Computed values

[G0W0@r2SCAN (with r2SCAN's spin-orbit coupling added)] TiBi2TeO8 in P-1: calculated minimum direct band gap (G0W0+SOC) = 3.91 eV, calculated Eg,dir − Eg (G0W0+SOC) = 0.43 eV
[HSE06] SnGa2Ir2 in P-4c2: calculated band gap = 0.00 eV
[r2SCAN+rVV10] Sc3CsTe5 in C2/m: bulk modulus = 33 GPa
[HSE06] AgCaAsS3 in P213: calculated band gap = 3.63 eV
[PBEsol] Zr3Si2C2 in P-3m1: shear modulus μ = 98 GPa, Young's modulus of elasticity = 245 GPa
[r²SCAN] Cr2VC in Cmcm: total magnetic moment per atom = 0.00 μ_B/atom
[r²SCAN] TlGdSe2 in P63/mmc: formation energy = -1.58 eV/atom
[HSE06] zinc selenate in I-4: volume = 17.7 Å3/atom
[r²SCAN] TaYC2 in Pnma: total magnetic moment per atom = 0.00 μ_B/atom
[r²SCAN] Sc16HfSi15O56 in R-3m: formation energy = -3.37 eV/atom
[RPA on RPBE's orbitals, for r2SCAN's lowest face] ordered Mg0.5Zn0.5S in P-4m2: surface formation energy calculated within the random-phase approximation (RPA) = 0.65 J/m²
[HSE06] Zn3MoS4 in P-42m (remark: the magnetic order is undecided): largest atomic magnetic moment = 2.41 μ_B, saturation magnetization = 0.00 T, FM stabilisation energy against the most favourable competing order = -32 meV per magnetic atom